Calculated properties

Calculations on SnPbSi4C3Ge3 (Cm) with PBEsol yield an average distance d_avg from Sn to the 2 nearest atoms of 2.433 Å and an average distance d_avg from Pb to the 2 nearest atoms of 2.256 Å.